compound & space group & case & method & remark & result \\
\hline
CsAlMo2O8 & P-3m1 & - & r2SCAN+U & - & formation energy -2.4 eV/atom \\
La₆UO₁₂ & R3̄ & - & DFT (r2SCAN) & - & formation energy -3.7 eV/atom \\
RbRuO4 & I41/a & - & DFT (r2SCAN) & - & density 3.71 g/cm³; energy above competing phases -18 meV/atom; cohesive energy 4.29 eV/atom \\
o-Fe₃B & - & - & DFT-PBE & - & net magnetic moment 1.5 μB/atom \\
SrOs2B2 & I4/mmm & - & DFT (r2SCAN) & - & net magnetic moment 0.0 μB/atom \\
RbMn₂Cl₆ & P4/mmm & - & r2SCAN+U+rVV10 & - & volume 26 Å³/atom \\
Sc4FeOsTl2 & P4/mmm & no spin & DFT (r2SCAN) & - & volume 19 Å³/atom \\
RbCa₂IO₆ & P3̄1m & - & DFT-PBE & - & theoretical least direct gap 2.65 eV \\
Sr3LaCo3O9 & P-6m2 & - & the learned potential PET-OMATPES, at its own relaxed structure and not DFT's & - & volume in a learned potential, at its own relaxed structure 13.16 Å³ per atom; formation energy in a learned potential, at its own relaxed structures -2.270 eV per atom; energy above rivals in a learned potential, at its own relaxed structures 96 meV per atom \\
CsAgPd2F6 & Pmn21 & - & DFT (r2SCAN) & - & net magnetic moment 0.0 μB/atom \\
MgCN₂ & R3̄m & - & DFT-PBE & - & density 2.38 g/cm³; energy above competing phases -260 meV/atom; cohesive energy 5.58 eV/atom \\
Ba₂ReO₄ & I4/mmm & - & r2SCAN+rVV10 & - & formation energy -2.6 eV/atom \\
Ti₄Fe₃Rh & Im3̄m & - & DFT-PBE & - & formation energy -0.5 eV/atom \\
K₃Mn₂P₂F & P4/nmm & - & DFT (r2SCAN) & - & density 2.88 g/cm³; energy above competing phases 70 meV/atom; cohesive energy 3.27 eV/atom \\
Mn₂CoCuSb₂ & I4̄2d & - & DFT (r2SCAN) & - & density 7.54 g/cm³; energy above competing phases 5 meV/atom; cohesive energy 3.53 eV/atom; states at Fermi level 0.28 per eV per atom \\
Ac₂NiPdO₆ & R3̄ & - & PBE+U & - & formation energy -2.4 eV/atom \\
La₃YTe₆ & R3̄c & - & r2SCAN+D4 & - & formation energy -1.8 eV/atom \\
CrB-type ThIr & - & - & DFT (r2SCAN) & - & formation energy -1.1 eV/atom \\
FeOBr & I2₁2₁2₁ & - & DFT-PBE & - & net magnetic moment 0.0 μB/atom \\
Rb₂Zn₃O₄ & C2/c & - & DD-r2SCANH with spin-orbit coupling & - & excess of the least direct gap over the band gap by DD-r2SCANH 0.00 eV \\
LiMoF4 & P2/c & - & DFT-PBE & - & formation energy -2.5 eV/atom \\
CeU2O6 & P-1 & - & r2SCAN+U & the magnetic order is undecided & largest atomic moment 1.68 μB; magnetisation 0.00 T; lead of parallel spins over the best other order 0.0 meV per magnetic atom \\
NbMoO₂F₄ & P1̄ & - & r2SCAN+U & - & volume 16 Å³/atom \\
Li2PtI6 & P-31m & - & r2SCAN+rVV10 & - & density 5.83 g/cm³; energy above competing phases 144 meV/atom; cohesive energy 2.59 eV/atom \\
Ni₂PdF₆ & P4₂/mnm & - & hybrid DFT (HSE06) & - & theoretical band gap 3.9 eV \\
Cs2HfF6 & P-3m1 & - & DD-r2SCANH with spin-orbit coupling & - & excess of the least direct gap over the band gap by DD-r2SCANH 0.00 eV \\
SnP₄F₂ & Pm & - & DFT (r2SCAN) & - & electronic permittivity 8.58 \\
ZrV₂O₇ & R3̄m & - & r2SCAN+U & - & net magnetic moment 0.0 μB/atom \\
RbAlTiO4 & P21/m & - & r2SCAN+rVV10 & - & shear modulus 43.3 GPa; Young's modulus 113 GPa \\
ZnPN & Cc & - & HSEsol & - & formation energy -0.4 eV/atom \\
Ca₃Fe₂O₅Br₂ & I4/mmm & transition: Néel & r2SCAN+rVV10 fit to orders, Monte Carlo & - & Néel temperature by the fit to orders 714 K \\
LiGaSi₂O₆ & Ibam & - & DFT (r2SCAN) & - & net magnetic moment 0.0 μB/atom \\